Simulation summary

| Crystal | System | Theory | Remark | Si 2p core-level shift relative to the mean binding energy inside defect-free Si [eV] |
|---|---|---|---|---|
| SiO$_2$ film on the Si(001) substrate in model 2 | Si atom (bonded to 4 Si at 2.32 to 2.38 Å; 2.5 Å from the defect's centre; 1.4 Å into the Si from the interface) at an O vacancy with added H (charge -1; 1.1 Å into the Si from the interface) in a stack | HSE06 ΔSCF | atoms' shifts narrowly missed their lab check; one small model of the interface; the passivant doesn't stay bonded at the defect; the frozen core made Si's shifts 12% too large in test molecules | -0.60 |